Relaxed structures from a DFT study of Pt on Si's site at the perfect screw dislocation in Si (Fd-3m)

They can include metastable forms and reference structures, such as a clean host or a free molecule. Learned potentials proposed many of the starting structures, and made any amorphous part.

The defect in the dipole's cell (PtSi575, charge +2), relaxed in r2SCAN:
576
Lattice="20.3435 -18.8596 1.9249 19.8426 18.8596 -1.9245 0 0 15.3992" pbc="T T T"
Si 28.892 9.812 -0.947
Si 13.276 8.975 -0.697
Si 26.66 9.063 -0.721
Si 13.274 6.616 -0.632
Si 15.498 9.774 -0.556
Si 24.409 13.007 -0.571
Si 17.762 5.876 -0.467
Si 24.443 5.922 -0.529
Si 19.981 6.679 -0.453
Si 19.971 9.038 -0.495
Si 22.193 9.84 -0.535
Si 15.493 12.133 -0.518
Si 22.186 12.202 -0.48
Si 17.713 12.932 -0.442
Si 17.791 3.52 -0.325
Si 17.684 15.289 -0.297
Si 19.899 16.103 -0.283
Si 15.733 0.363 -0.034
Si 39.045 0.377 0.029
Si 19.849 18.456 -0.029
Si 5.595 0.439 0.082
Si 28.805 0.497 0.3
Si 13.502 -2.811 0.358
Si 5.487 2.785 0.36
Si 34.526 3.464 0.407
Si 26.827 -2.724 0.457
Si 32.31 2.638 0.531
Si 11.316 -3.702 0.645
Si 7.718 3.51 0.606
Si 11.305 -6.021 0.722
Si 7.71 5.885 0.697
Si 29.124 -6.712 0.796
Si 30.021 6.663 0.861
Si 30.022 9.024 0.93
Si 9.053 -6.688 1.049
Si 9.924 6.654 1.041
Si 9.923 9.018 0.954
Si 31.329 -5.94 1.145
Si 27.779 5.97 1.191
Si 12.15 9.781 1.184
Si 25.546 9.846 1.245
Si 31.151 -3.591 1.298
Si 12.202 2.678 1.343
Si 27.78 3.639 1.276
Si 14.405 5.848 1.337
Si 25.543 12.212 1.306
Si 6.76 -2.664 1.38
Si 16.628 6.645 1.434
Si 23.326 6.702 1.406
Si 16.621 9.004 1.385
Si 23.318 9.062 1.374
Si 18.842 9.804 1.429
Si 14.368 12.92 1.392
Si 4.542 -3.488 1.507
Si 25.58 2.782 1.532
Si 14.421 3.488 1.486
Si 21.106 5.901 1.478
Si 18.832 12.162 1.477
Si 21.05 12.966 1.466
Si 33.427 -2.82 1.601
Si 10.283 -0.549 1.602
Si 18.918 2.735 1.632
Si 21.131 3.542 1.613
Si 21.022 15.322 1.614
Si 25.52 0.423 1.843
Si 33.429 -0.471 1.859
Si 16.782 -0.43 1.948
Si 23.352 -0.387 1.909
Si 35.667 0.343 1.941
Si 2.195 0.415 1.913
Si 12.402 0.355 1.879
Si 18.991 0.382 1.899
Si 6.675 -0.339 2.03
Si 19.153 -16.128 2.198
Si 21.364 -15.313 2.211
Si 21.294 -3.539 2.196
Si 16.834 -2.785 2.181
Si 23.513 -2.731 2.234
Si 21.347 -12.955 2.34
Si 19.092 -6.699 2.334
Si 21.311 -5.896 2.339
Si 14.619 -3.588 2.288
Si 35.647 2.693 2.288
Si 4.364 3.578 2.286
Si 16.882 -12.224 2.384
Si 23.565 -12.153 2.408
Si 16.877 -9.862 2.431
Si 23.564 -9.795 2.434
Si 19.099 -9.059 2.383
Si 14.631 -5.945 2.422
Si 28.084 -3.529 2.383
Si 14.659 -13.03 2.479
Si 25.779 -6.641 2.481
Si 10.151 -2.772 2.511
Si 12.414 -9.093 2.631
Si 25.783 -8.994 2.563
Si 12.415 -6.744 2.634
Si 31.17 3.47 2.577
Si 28.01 -5.877 2.651
Si 8.813 2.869 2.651
Si 31.156 5.838 2.713
Si 28.877 0.447 2.851
Si 8.709 0.563 2.93
Si 28.894 9.826 2.907
Si 7.932 -5.867 3.038
Si 11.057 5.851 3.031
Si 32.49 -6.721 3.089
Si 28.948 2.791 3.113
Si 26.665 9.066 3.148
Si 7.943 -3.498 3.158
Pt 30.153 -2.689 3.224
Si 11.059 3.485 3.177
Si 13.278 6.642 3.221
Si 26.67 6.705 3.163
Si 13.27 9.007 3.151
Si 24.445 5.925 3.327
Si 15.498 9.785 3.293
Si 22.19 9.834 3.312
Si 15.488 12.143 3.328
Si 24.405 12.997 3.266
Si 17.755 5.869 3.379
Si 19.976 6.673 3.392
Si 19.968 9.033 3.352
Si 22.183 12.195 3.365
Si 17.709 12.941 3.408
Si 34.673 -3.582 3.467
Si 3.388 -2.719 3.486
Si 15.562 2.699 3.466
Si 17.779 3.51 3.519
Si 24.468 3.567 3.455
Si 36.897 -2.784 3.561
Si 22.254 2.763 3.557
Si 17.678 15.299 3.55
Si 19.893 16.106 3.569
Si 26.798 -0.357 3.705
Si 3.241 -0.377 3.83
Si 20.11 -0.403 3.85
Si 36.869 -0.43 3.806
Si 15.604 0.356 3.824
Si 22.303 0.41 3.823
Si 39.077 0.383 3.847
Si 19.83 18.458 3.844
Si 13.378 -0.459 3.925
Si 5.406 0.438 3.9
Si 32.504 0.373 3.92
Si 22.497 -16.092 4.11
Si 17.959 -3.568 4.118
Si 20.174 -2.757 4.092
Si 18.023 -15.354 4.154
Si 24.72 -3.495 4.189
Si 13.487 -2.803 4.205
Si 5.475 2.798 4.211
Si 18.007 -12.992 4.289
Si 24.694 -12.925 4.334
Si 20.227 -12.184 4.273
Si 20.225 -9.822 4.31
Si 22.448 -9.017 4.346
Si 15.756 -6.726 4.333
Si 22.447 -6.655 4.285
Si 17.975 -5.925 4.254
Si 26.994 -2.683 4.273
Si 30.446 -0.6 4.344
Si 34.527 3.492 4.276
Si 13.543 -12.246 4.449
Si 15.759 -9.085 4.371
Si 24.675 -5.854 4.373
Si 32.304 2.695 4.431
Si 26.916 -12.137 4.5
Si 13.539 -9.891 4.51
Si 26.92 -9.779 4.506
Si 11.254 -3.526 4.458
Si 7.659 3.691 4.49
Si 29.154 -6.641 4.648
Si 11.264 -5.901 4.557
Si 7.673 6.012 4.56
Si 29.148 -9.009 4.743
Si 30.025 6.647 4.701
Si 9.929 9.045 4.796
Si 30.02 9.012 4.772
Si 9.048 -6.669 4.906
Si 31.376 -5.866 4.947
Si 9.924 6.683 4.881
Si 27.813 5.868 5.038
Si 12.146 9.831 5.031
Si 31.42 -3.492 5.066
Si 27.834 3.488 5.138
Si 25.531 9.867 5.089
Si 6.768 -2.695 5.199
Si 12.211 2.648 5.218
Si 14.405 5.835 5.18
Si 16.621 9.001 5.23
Si 23.312 9.064 5.223
Si 25.528 12.223 5.157
Si 14.375 12.931 5.248
Si 4.547 -3.504 5.343
Si 14.429 3.471 5.338
Si 21.099 5.904 5.326
Si 16.628 6.64 5.282
Si 23.318 6.704 5.254
Si 18.844 9.803 5.277
Si 18.837 12.163 5.322
Si 21.057 12.969 5.313
Si 33.63 -2.769 5.428
Si 8.688 0.534 5.45
Si 25.598 2.774 5.377
Si 18.909 2.736 5.475
Si 21.122 3.546 5.457
Si 21.032 15.328 5.458
Si 6.571 -0.371 5.734
Si 16.78 -0.434 5.749
Si 23.485 -0.376 5.746
Si 33.695 -0.417 5.746
Si 18.971 0.382 5.721
Si 25.715 0.429 5.652
Si 2.193 0.413 5.812
Si 35.855 0.383 5.798
Si 12.297 0.323 5.871
Si 19.167 -16.124 6.04
Si 21.327 -3.529 6.034
Si 16.826 -2.786 6.018
Si 21.378 -15.314 6.054
Si 14.614 -3.594 6.13
Si 23.56 -2.723 6.068
Si 35.69 2.718 6.133
Si 4.359 3.575 6.141
Si 21.358 -12.955 6.186
Si 16.888 -12.21 6.237
Si 19.105 -9.049 6.235
Si 19.1 -6.69 6.186
Si 21.322 -5.886 6.189
Si 14.667 -13.011 6.341
Si 23.577 -12.152 6.256
Si 16.883 -9.851 6.282
Si 23.573 -9.793 6.283
Si 25.801 -6.644 6.338
Si 14.63 -5.949 6.261
Si 25.8 -9.007 6.41
Si 12.406 -6.733 6.435
Si 28.055 -3.486 6.377
Si 8.821 2.758 6.356
Si 12.408 -9.091 6.452
Si 28.025 -5.853 6.519
Si 10.158 -2.882 6.504
Si 31.132 3.487 6.468
Si 31.141 5.855 6.573
Si 28.891 9.813 6.75
Si 10.263 -0.577 6.778
Si 30.4 -0.548 6.803
Si 32.48 -6.653 6.948
Si 7.914 -5.863 6.896
Si 11.04 5.851 6.868
Si 7.91 -3.497 7.036
Si 30.287 -2.858 6.986
Si 11.028 3.483 6.995
Si 26.66 6.717 6.961
Si 13.273 8.991 6.977
Si 26.657 9.068 6.968
Si 28.923 2.763 7.103
Si 13.272 6.629 7.053
Si 15.498 9.777 7.14
Si 24.407 13.006 7.127
Si 17.761 5.877 7.231
Si 24.444 5.921 7.165
Si 19.98 6.679 7.245
Si 19.969 9.039 7.204
Si 22.192 9.841 7.164
Si 15.495 12.135 7.176
Si 22.183 12.202 7.219
Si 34.722 -3.578 7.342
Si 3.407 -2.722 7.328
Si 15.579 2.706 7.322
Si 24.462 3.563 7.293
Si 17.715 12.933 7.256
Si 36.927 -2.776 7.434
Si 22.247 2.763 7.393
Si 17.79 3.52 7.373
Si 17.703 15.289 7.407
Si 19.911 16.103 7.421
Si 32.438 0.345 7.635
Si 22.298 0.407 7.621
Si 13.567 -0.453 7.741
Si 3.37 -0.378 7.687
Si 20.089 -0.403 7.672
Si 26.683 -0.37 7.706
Si 36.885 -0.428 7.712
Si 15.732 0.363 7.663
Si 39.07 0.389 7.726
Si 19.855 18.456 7.674
Si 5.594 0.439 7.78
Si 20.174 -2.756 7.924
Si 22.491 -16.091 7.969
Si 18.053 -15.329 7.999
Si 17.956 -3.562 7.957
Si 28.786 0.556 8.047
Si 18.023 -12.976 8.137
Si 20.239 -12.175 8.119
Si 22.447 -6.659 8.136
Si 17.969 -5.92 8.101
Si 24.662 -3.5 8.069
Si 13.5 -2.812 8.055
Si 5.486 2.785 8.058
Si 34.538 3.483 8.113
Si 24.693 -12.928 8.193
Si 20.231 -9.818 8.157
Si 15.755 -9.08 8.221
Si 22.451 -9.017 8.193
Si 15.748 -6.722 8.183
Si 24.668 -5.859 8.223
Si 26.883 -2.697 8.202
Si 32.322 2.666 8.249
Si 13.531 -12.227 8.303
Si 11.314 -3.702 8.342
Si 7.717 3.509 8.303
Si 26.908 -12.126 8.398
Si 13.526 -9.863 8.358
Si 26.913 -9.775 8.383
Si 11.304 -6.021 8.42
Si 7.71 5.883 8.394
Si 29.15 -6.665 8.513
Si 29.146 -9.028 8.601
Si 30.019 6.673 8.561
Si 30.022 9.032 8.629
Si 9.052 -6.687 8.746
Si 9.924 6.651 8.737
Si 9.925 9.013 8.65
Si 31.364 -5.897 8.872
Si 27.766 6.009 8.882
Si 12.16 9.756 8.877
Si 25.546 9.844 8.941
Si 31.368 -3.532 9.007
Si 12.201 2.679 9.039
Si 27.757 3.693 8.965
Si 14.404 5.852 9.026
Si 25.542 12.211 9.004
Si 6.755 -2.666 9.081
Si 16.627 6.646 9.132
Si 23.327 6.701 9.102
Si 16.618 9.005 9.083
Si 23.318 9.061 9.072
Si 18.84 9.804 9.129
Si 14.376 12.909 9.095
Si 4.536 -3.489 9.208
Si 25.573 2.794 9.229
Si 14.42 3.491 9.18
Si 21.106 5.901 9.175
Si 18.828 12.162 9.179
Si 21.048 12.964 9.168
Si 33.591 -2.797 9.266
Si 10.282 -0.55 9.301
Si 18.918 2.735 9.329
Si 21.131 3.542 9.308
Si 21.015 15.319 9.325
Si 25.505 0.434 9.535
Si 33.503 -0.454 9.564
Si 16.782 -0.429 9.644
Si 23.34 -0.38 9.607
Si 2.199 0.413 9.615
Si 12.402 0.355 9.576
Si 18.991 0.382 9.594
Si 35.718 0.363 9.642
Si 6.671 -0.341 9.729
Si 19.165 -16.118 9.897
Si 21.374 -15.305 9.91
Si 21.282 -3.538 9.889
Si 16.836 -2.784 9.872
Si 23.491 -2.725 9.925
Si 21.353 -12.948 10.039
Si 19.092 -6.697 10.032
Si 21.31 -5.894 10.036
Si 14.621 -3.587 9.982
Si 35.665 2.707 9.988
Si 4.362 3.572 9.985
Si 16.889 -12.215 10.084
Si 23.57 -12.147 10.107
Si 16.88 -9.856 10.13
Si 23.57 -9.788 10.134
Si 19.101 -9.055 10.082
Si 14.631 -5.943 10.119
Si 14.667 -13.016 10.181
Si 25.794 -6.626 10.192
Si 28.047 -3.493 10.246
Si 10.151 -2.773 10.21
Si 12.415 -9.089 10.33
Si 25.789 -8.982 10.266
Si 12.415 -6.74 10.332
Si 8.811 2.865 10.35
Si 31.161 3.489 10.283
Si 28.029 -5.861 10.377
Si 31.155 5.852 10.413
Si 28.799 0.574 10.543
Si 8.707 0.56 10.63
Si 28.893 9.829 10.608
Si 7.932 -5.868 10.737
Si 11.057 5.843 10.728
Si 32.51 -6.758 10.787
Si 28.911 2.878 10.809
Si 7.942 -3.499 10.857
Si 30.244 -2.768 10.926
Si 11.058 3.479 10.875
Si 13.281 6.628 10.919
Si 26.665 6.716 10.868
Si 13.275 8.988 10.851
Si 26.662 9.073 10.851
Si 24.442 5.93 11.028
Si 15.497 9.779 10.997
Si 22.19 9.832 11.011
Si 15.485 12.137 11.037
Si 24.406 12.993 10.968
Si 17.754 5.869 11.078
Si 19.976 6.672 11.092
Si 19.967 9.031 11.051
Si 22.183 12.193 11.066
Si 17.704 12.937 11.114
Si 34.712 -3.596 11.178
Si 3.384 -2.724 11.193
Si 15.561 2.703 11.163
Si 17.78 3.51 11.218
Si 24.461 3.573 11.155
Si 36.92 -2.788 11.272
Si 22.249 2.768 11.256
Si 17.659 15.294 11.276
Si 19.879 16.102 11.285
Si 26.763 -0.337 11.411
Si 3.238 -0.382 11.534
Si 20.103 -0.401 11.548
Si 36.883 -0.434 11.514
Si 15.605 0.358 11.521
Si 22.294 0.416 11.522
Si 13.379 -0.457 11.623
Si 5.403 0.432 11.602
Si 32.502 0.357 11.592
Si 39.085 0.381 11.553
Si 19.825 18.453 11.553
Si 22.497 -16.095 11.81
Si 17.949 -3.567 11.814
Si 20.159 -2.755 11.785
Si 30.381 -0.551 11.849
Si 18.037 -15.344 11.854
Si 24.63 -3.49 11.908
Si 13.491 -2.802 11.903
Si 5.471 2.791 11.912
Si 18.012 -12.986 11.989
Si 24.689 -12.933 12.033
Si 20.231 -12.181 11.973
Si 20.224 -9.821 12.009
Si 22.445 -9.019 12.045
Si 15.755 -6.724 12.032
Si 22.438 -6.659 11.985
Si 17.973 -5.924 11.952
Si 26.844 -2.67 12.012
Si 34.523 3.487 11.971
Si 13.543 -12.239 12.15
Si 15.759 -9.083 12.071
Si 24.658 -5.853 12.073
Si 32.302 2.68 12.116
Si 26.91 -12.153 12.199
Si 13.54 -9.886 12.21
Si 26.91 -9.799 12.204
Si 11.257 -3.526 12.157
Si 7.656 3.68 12.19
Si 11.265 -5.9 12.257
Si 7.668 5.998 12.26
Si 29.138 -9.05 12.447
Si 29.144 -6.694 12.361
Si 30.023 6.652 12.402
Si 9.926 9.012 12.499
Si 30.019 9.016 12.473
Si 9.048 -6.667 12.606
Si 9.92 6.657 12.582
Si 31.393 -6.03 12.691
Si 27.807 5.883 12.748
Si 31.404 -3.715 12.775
Si 12.152 9.764 12.751
Si 25.533 9.865 12.796
Si 6.77 -2.698 12.901
Si 12.211 2.647 12.919
Si 27.82 3.509 12.853
Si 14.405 5.833 12.885
Si 16.622 8.999 12.934
Si 23.312 9.064 12.925
Si 25.53 12.221 12.861
Si 4.549 -3.507 13.046
Si 14.43 3.469 13.04
Si 21.098 5.905 13.027
Si 16.628 6.638 12.984
Si 23.317 6.705 12.957
Si 18.845 9.801 12.978
Si 18.837 12.161 13.025
Si 14.358 12.912 12.96
Si 21.058 12.967 13.014
Si 33.579 -2.819 13.101
Si 25.587 2.784 13.082
Si 8.688 0.531 13.15
Si 18.909 2.737 13.177
Si 21.122 3.548 13.159
Si 21.033 15.326 13.163
Si 33.659 -0.46 13.424
Si 6.571 -0.373 13.435
Si 16.779 -0.432 13.45
Si 23.466 -0.373 13.449
Si 18.97 0.383 13.424
Si 25.693 0.439 13.362
Si 2.189 0.408 13.517
Si 35.824 0.355 13.491
Si 12.298 0.323 13.571
Si 19.168 -16.127 13.742
Si 21.28 -3.531 13.74
Si 16.826 -2.784 13.719
Si 21.378 -15.318 13.756
Si 14.614 -3.592 13.831
Si 23.491 -2.72 13.777
Si 35.676 2.697 13.827
Si 4.354 3.567 13.842
Si 21.355 -12.96 13.887
Si 16.886 -12.214 13.937
Si 19.1 -9.053 13.935
Si 19.092 -6.694 13.886
Si 21.31 -5.89 13.888
Si 14.664 -13.015 14.04
Si 23.573 -12.16 13.956
Si 16.879 -9.854 13.982
Si 23.564 -9.803 13.982
Si 25.781 -6.662 14.031
Si 14.631 -5.948 13.962
Si 27.987 -3.512 14.03
Si 25.789 -9.024 14.107
Si 12.406 -6.731 14.135
Si 8.82 2.754 14.058
Si 12.408 -9.089 14.153
Si 28.001 -5.879 14.21
Si 10.162 -2.883 14.203
Si 31.129 3.476 14.155
Si 31.137 5.846 14.269
Si 30.365 -0.61 14.364
Si 10.265 -0.578 14.478
Si 7.916 -5.863 14.597
Si 30.224 -2.922 14.6
Si 11.04 5.845 14.574
Si 32.49 -6.746 14.674
Si 7.914 -3.498 14.736
Si 11.028 3.477 14.699
Si 26.663 6.709 14.678
Si 28.928 2.731 14.794
Si 3.408 -2.723 15.029
Si 15.579 2.707 15.025
Si 24.46 3.566 15.002
Si 34.623 -3.596 15.063
Si 22.246 2.764 15.099
Si 36.857 -2.791 15.15
Si 32.386 0.308 15.291
Si 22.295 0.408 15.33
Si 13.568 -0.452 15.443
Si 3.371 -0.378 15.389
Si 20.087 -0.402 15.377
Si 26.675 -0.383 15.402
Si 36.851 -0.44 15.416
Si 20.161 -2.755 15.639
Si 22.486 -16.097 15.672
Si 18.041 -15.344 15.698
Si 17.947 -3.562 15.665
Si 24.616 -3.52 15.745
Si 18.015 -12.988 15.836
Si 20.232 -12.184 15.819
Si 22.432 -6.67 15.833
Si 17.967 -5.922 15.803
Si 24.686 -12.937 15.893
Si 20.223 -9.827 15.857
Si 15.753 -9.084 15.922
Si 22.442 -9.027 15.892
Si 15.746 -6.724 15.884
Si 24.65 -5.875 15.915
Si 13.527 -12.233 16.002
Si 26.9 -12.142 16.097
Si 13.524 -9.867 16.058
Si 26.899 -9.795 16.079
Si 29.133 -9.064 16.295
